DFT results

TaVN2 in P-6, No. 174, +0.75% axial strain in the [1-100] direction
functional: r2SCAN
cell volume per atom: 10.4 Å³ per atom